Task: estimate the r2SCAN result for interstitial Bi in amorphous Ni₅₀Zr₅₀ (optimized from starting points in the largest free-volume pockets, avg. over sites) (remark: a learned potential made the glass).
Answer: Bader charge of Bi at the transition state of the easiest hop -0.97 e, V_Bader(Bi) at the lowest-barrier saddle point 27.9 Å^3, m_Bi at the transition state (TS) of the lowest-barrier hop 0 μB and nearest-neighbour distance of Bi at the saddle point of the lowest-barrier hop 2.60 Å